First-principles data

Crystal & Symmetry & Case & Method & Calculated widest gap near the Fermi level [eV] & Calculated gap between filled and empty levels [eV] \\
\hline
Cd6S5Se & P3m1 & Bi replacing Cd (BiCd) (site 3 of 6), on 1 of 18 sublattice sites & DFT (PBE) & 1.121 & 0.000 \\